Task: estimate the r2SCAN result for Co substituting for Cr (4-fold site) in CuCr5Se8 in I-4m2 (1 in 10).
Answer: average DOS within approximately ±0.4 eV of the Fermi level 0.261 states/eV per atom, spin polarization P close to the Fermi level 76.50 %, net spin magnetization integrated over the cell 29 μ_B and largest atomic spin magnetic moment 3.404 μ_B

Task: estimate the LDA result for substitutional Sb on the Te site (Sb_Te) (next to 1 Ag and 2 In) in AlIn₄AgTe₈ in No. 111 (substituted fraction x = 1/16).
Answer: energy of substitution 0.91 eV

Q: What does HSE06 give for the (100) face of NiFeCaSi₂ in No. 119 (thickness t = 5.8 Å)?
A: The average DOS within approximately ±0.2 eV of the Fermi level is 0.269 states/eV per atom, the spin polarization P close to the Fermi level is 34.82 % and the largest atomic spin magnetic moment is 2.838 μ_B.

Task: estimate the HSE06 result for the (010) face of AgScF₄ in No. 14 (thickness t = 12.9 Å).
Answer: electron affinity χ 3.52 eV

Task: estimate the r2SCAN+rVV10 result for AlGa₂La₄ in No. 166.
Answer: average DOS within approximately ±0.4 eV of the Fermi level 0.868 states/eV per atom

Task: estimate the PET-OMat-S (machine-learned potential) result for substitutional Ga on the Ge site (Ga_Ge) (site 2 of 4) in SnGe₅ in No. 20 (substituted fraction x = 1/20).
Answer: energy of substitution 0.04 eV

Q: What does MS-PBEl give for PtTiBa in No. 129 (remark: doubtful: it includes the strain energy of another functional's geometry)?
A: The heat of formation is -0.58 eV atom⁻¹.

Task: estimate the LDA result for Te substituting for Sn (3-fold site) in Sn3O4 in P21/c (1 in 12) (remark: doubtful: it includes the strain energy of another functional's geometry).
Answer: energy of substitution 2.76 eV

Q: What does r2SCAN give for BeNaP in No. 129?
A: The reciprocal of the direction-averaged inverse hole effective mass is 0.385 m0.

Q: What does rMGGAC give for a thin (010)-oriented layer of magnesium telluride (MgTe) (around 14 angstroms thick, outermost tellurium swapped out for selenium)?
A: The calculated E_gap is 3.35 eV.

Q: What does LDA give for the (112̄0) face of Al₄NP₃ in No. 160 (thickness t = 9.2 Å) (remark: doubtful: it includes the strain energy of another functional's geometry)?
A: The surface energy γ is 0.66 J m⁻².

Q: What does r2SCAN give for GaInAu₂Y₄ in No. 12?
A: The average DOS within approximately ±0.4 eV of the Fermi level is 0.615 states/eV per atom.

Task: estimate the HSE06 result for substitutional N on the O site (N_O) (site 1 of 3) in Zn₂CdO₃ in No. 9 (substituted fraction x = 1/18).
Answer: calculated largest spacing between adjacent energy levels near the Fermi level 1.410 eV, calculated highest occupied to lowest unoccupied eigenvalue gap 1.410 eV, net spin magnetization integrated over the cell 1 μ_B and largest atomic spin magnetic moment 0.590 μ_B

Q: What does PBEsol give for the (101̄0) face of platinum monoboride (PtB) in No. 164 (thickness t = 15.9 Å) (remark: doubtful)?
A: The vacuum work function is 5.52 eV.

Task: estimate the r2SCAN result for substitutional Au on the Ag site (Au_Ag) (site 1 of 3) in Ag₅Pt₃ in No. 166 (substituted fraction x = 1/20).
Answer: length of lattice vector a 5.647 Å, unit cell dimension c 14.16 Å, ⟨dNN⟩ (dopant site, 12-fold coordination) 2.849 Å and relative change in volume per atom 0.066 %

Q: What does HSE06 give for the (001) surface of Gd2ZrO5 in Cmcm (5.4 Å film)?
A: The magnetization M is 1.75 μ_B/atom.